Calculated properties

[hybrid DFT (HSE06)] SiO₂/Si(001), Si atom (bonded to 1 N at 1.82 Å and 3 Si at 2.35 to 2.43 Å; bonded to the added N; 5.0 Å into the Si from the interface) at N on Si's site with added H (charge 0; 3.5 Å into the Si from the interface) in a stack (remark: one small model of the interface): net charge on Si from ground-state IAO population analysis = 0.42 e
[hybrid DFT (HSE06)] heterostructure of SiO₂ on 4H-SiC with (11̄00) substrate orientation, Si atom (bonded to 4 O at 1.61 to 1.62 Å; 4.6 Å into the amorphous SiO2 from the interface) in a stack (remark: one small model of the interface): net charge on Si from ground-state IAO population analysis = 1.84 e